Computed values

- C13H21NaO4 [P1]: r2SCAN+rVV10 44 component of the elastic stiffness tensor in Voigt notation 7.5 GPa, 55 component of the elastic stiffness tensor in Voigt notation 3.7 GPa, 66 component of the elastic stiffness tensor in Voigt notation 4.3 GPa, 14 component of the elastic stiffness tensor in Voigt notation 0.2 GPa, 15 component of the elastic stiffness tensor in Voigt notation 0.3 GPa, 16 component of the elastic stiffness tensor in Voigt notation 0.3 GPa
- bismuth oxide (Bi$_2$O$_3$) [R-3c, rhombohedral]: DFT (r2SCAN) (remark: elastically unstable) 11 component of the elastic stiffness tensor in Voigt notation 93.5 GPa, 12 component of the elastic stiffness tensor in Voigt notation 112 GPa, 13 component of the elastic stiffness tensor in Voigt notation 28.9 GPa, 33 component of the elastic stiffness tensor in Voigt notation 90.9 GPa, 44 component of the elastic stiffness tensor in Voigt notation 24.6 GPa, 14 component of the elastic stiffness tensor in Voigt notation 9.2 GPa
- V$_4$P$_7$O$_{24}$ [P-1, triclinic]: r2SCAN+U 24 component of the elastic stiffness tensor in Voigt notation -1.1 GPa, 25 component of the elastic stiffness tensor in Voigt notation -0.5 GPa, 26 component of the elastic stiffness tensor in Voigt notation -5.8 GPa, 34 component of the elastic stiffness tensor in Voigt notation 18.5 GPa, 35 component of the elastic stiffness tensor in Voigt notation 6.8 GPa, 36 component of the elastic stiffness tensor in Voigt notation 7.9 GPa
- Sr2Pt7O18 [P-1]: DFT (r2SCAN) 24 component of the elastic stiffness tensor in Voigt notation -26.9 GPa, 25 component of the elastic stiffness tensor in Voigt notation -5.2 GPa, 26 component of the elastic stiffness tensor in Voigt notation -17.6 GPa, 34 component of the elastic stiffness tensor in Voigt notation -1.5 GPa, 35 component of the elastic stiffness tensor in Voigt notation -17.9 GPa, 36 component of the elastic stiffness tensor in Voigt notation 11.3 GPa